Calculated properties

Crystal	Space group	Theory	Result
monoclinic Ba₂Bi₂CaCuF₁₄	No. 15	r²SCAN+U	mean Bader basin volume (Ba) 24.7 Å³; mean Bader basin volume (Ca) 11.4 Å³; mean Bader basin volume (Bi) 16.5 Å³; mean Bader basin volume (Cu) 9.4 Å³; mean Bader basin volume (F) 14.9 Å³
trigonal Cl₆CsVY	No. 149	r²SCAN+U+rVV10	mean Bader basin volume (Cs) 38.7 Å³; mean Bader basin volume (Y) 13.9 Å³; mean Bader basin volume (V) 11.4 Å³; mean Bader basin volume (Cl) 33.0 Å³
C10H10MnN4O10	P21/c	r²SCAN+rVV10	mean Bader basin volume (Mn) 10.5 Å³; mean Bader basin volume (C) 7.1 Å³; mean Bader basin volume (O) 16.6 Å³; mean Bader basin volume (N) 13.4 Å³; mean Bader basin volume (H) 2.5 Å³
orthorhombic La₃O₄Se₃Yb	No. 38	DFT-r2SCAN	mean Bader basin volume (La) 19.9 Å³; mean Bader basin volume (Yb) 13.9 Å³; mean Bader basin volume (O) 14.2 Å³; mean Bader basin volume (Se) 30.9 Å³